First-principles data

We ran vdW-DF3-opt1 on Cs3LaS6Sc2 in Cm, No. 8 and found that its excess enthalpy over a mechanical mixture of R3m CsScS2 and R3m CsLaS2 is 19.07 meV atom⁻¹.